MnCO3 (manganese carbonate) (R3) by HSE06 -> largest atom-resolved magnetic moment 4.33 μ_B, magnetisation μ0M 0.00 T, lowest energy among non-FM spin configurations, referenced to FM -12 meV per magnetic atom [measured: MnCO3 (calcite, R-3c): ordered moment 5 μB (for Mn)]